First-principles data

HfZrSb (Pnma, no. 62) was studied in the Boltzmann equation for a metal (on r2SCAN's electron-phonon coupling, with PBEsol's spin-orbit correction), where its electron mean free path λ at 300 K (r2SCAN, with any SOC correction) equals 3.6 nm, its phonon contribution to the electrical resistivity at 300 K at the r2SCAN level, with any spin-orbit coupling (SOC) correction included equals 64.05 μΩ-cm, its ρ(300 K) for 8 nm × 8 nm wire (r2SCAN, SOC-corrected where applicable) equals 65.2 μΩ-cm, its Drude relaxation time at 300 K (r2SCAN, with any spin-orbit correction) equals 9.7 fs, its ρ_max/ρ_min over crystal directions equals 1.71 and its intrinsic (phonon-limited) resistivity along the easy transport direction at 300 K equals 48.25 μΩ-cm.
LiCuBe6Al (P3m1) was studied in phonons alone in r2SCAN, at 300 K, where its electron mean free path λ at 300 K (r2SCAN, with any SOC correction) equals 12.7 nm and its phonon contribution to the electrical resistivity at 300 K equals 15.14 μΩ-cm.
Within phonons alone in r2SCAN, at 300 K, cubic TiAl3 is found to have an electron mean free path λ at 300 K (r2SCAN, with any SOC correction) of 9.3 nm and a phonon contribution to the electrical resistivity at 300 K of 10.83 μΩ-cm. Experiment gives TiAl3 (phase not stated) a resistivity of 16.5 μΩ cm (fused sample).
Within phonons alone in r2SCAN, at 300 K, Sc2MgTiB4N2 (R3m, no. 160) is found to have an electron mean free path λ at 300 K (r2SCAN, with any SOC correction) of 11.8 nm and a phonon contribution to the electrical resistivity at 300 K of 31.37 μΩ-cm.
Within the Boltzmann equation for a metal (on r2SCAN's electron-phonon coupling, with PBEsol's spin-orbit correction), Sc4BiS2 (Cmcm, no. 63) is found to have an electron mean free path λ at 300 K (r2SCAN, with any SOC correction) of 4.9 nm, a phonon contribution to the electrical resistivity at 300 K at the r2SCAN level, with any spin-orbit coupling (SOC) correction included of 77.89 μΩ-cm, a ρ(300 K) for 8 nm × 8 nm wire (r2SCAN, SOC-corrected where applicable) of 77.5 μΩ-cm, an electron mean free time in the Drude model at 300 K of 14.7 fs, a ρ_max/ρ_min over directions (r2SCAN, SOC-corrected where applicable) of 1.86 and a minimum over directions of the phonon-limited resistivity ρ at 300 K (r2SCAN, with SOC correction if any) of 58.97 μΩ-cm.
Sc2CuN (P4/nmm, no. 129) was studied in phonons alone in r2SCAN, at 300 K, where its electron mean free path λ at 300 K (r2SCAN, with any SOC correction) equals 7.3 nm and its phonon contribution to the electrical resistivity at 300 K at the r2SCAN level, with any spin-orbit coupling (SOC) correction included equals 35.38 μΩ-cm.
Within the Boltzmann equation for a metal (on r2SCAN's electron-phonon coupling, with PBEsol's spin-orbit correction), Pd6ZnBi (P4/mmm) is found to have an electron mean free path λ at 300 K (r2SCAN, with any SOC correction) of 6.4 nm, a phonon contribution to the electrical resistivity at 300 K at the r2SCAN level, with any spin-orbit coupling (SOC) correction included of 35.01 μΩ-cm, a ρ(300 K) for 8 nm × 8 nm wire (r2SCAN, SOC-corrected where applicable) of 45.3 μΩ-cm, an electron mean free time in the Drude model at 300 K of 11.5 fs, a ρ_max/ρ_min over directions (r2SCAN, SOC-corrected where applicable) of 1.10 and a minimum over directions of the phonon-limited resistivity ρ at 300 K (r2SCAN, with SOC correction if any) of 32.81 μΩ-cm.
Within the Boltzmann equation for a metal (on r2SCAN's electron-phonon coupling, with PBEsol's spin-orbit correction), Sc2TaPt9 (P4/mmm) is found to have an electron mean free path λ at 300 K (r2SCAN, with any SOC correction) of 18.8 nm, a phonon contribution to the electrical resistivity at 300 K of 20.47 μΩ-cm, a ρ(300 K) for 8 nm × 8 nm wire (r2SCAN, SOC-corrected where applicable) of 34.4 μΩ-cm, a Drude relaxation time at 300 K (r2SCAN, with any spin-orbit correction) of 33.4 fs, a ρ_max/ρ_min over directions (r2SCAN, SOC-corrected where applicable) of 1.63 and a minimum over directions of the phonon-limited resistivity ρ at 300 K (r2SCAN, with SOC correction if any) of 17.84 μΩ-cm.
RuRh3In4 (Cmmm, no. 65) was studied in phonons alone in r2SCAN, at 300 K, where its electron mean free path λ at 300 K (r2SCAN, with any SOC correction) equals 60.9 nm and its phonon contribution to the electrical resistivity at 300 K at the r2SCAN level, with any spin-orbit coupling (SOC) correction included equals 4.42 μΩ-cm.
Within phonons alone in r2SCAN, at 300 K, Sc3TiB8 (Fmmm, no. 69) is found to have an electron mean free path λ at 300 K (r2SCAN, with any SOC correction) of 13.5 nm and a phonon contribution to the electrical resistivity at 300 K of 10.08 μΩ-cm.
Within the Boltzmann equation for a metal (on r2SCAN's electron-phonon coupling, with PBEsol's spin-orbit correction), RuPtAl2 (P4/mmm, no. 123) is found to have an electron mean free path λ at 300 K (r2SCAN, with any SOC correction) of 27.5 nm, a phonon contribution to the electrical resistivity at 300 K at the r2SCAN level, with any spin-orbit coupling (SOC) correction included of 8.79 μΩ-cm, a ρ(300 K) for 8 nm × 8 nm wire (r2SCAN, SOC-corrected where applicable) of 29.4 μΩ-cm, an electron mean free time in the Drude model at 300 K of 22.3 fs, a ρ_max/ρ_min over directions (r2SCAN, SOC-corrected where applicable) of 1.25 and a minimum over directions of the phonon-limited resistivity ρ at 300 K (r2SCAN, with SOC correction if any) of 7.63 μΩ-cm.
ScZrN2 (P42/mmc, no. 131) was studied in phonons alone in r2SCAN, at 300 K, where its electron mean free path λ at 300 K (r2SCAN, with any SOC correction) equals 9.7 nm and its phonon contribution to the electrical resistivity at 300 K equals 12.19 μΩ-cm.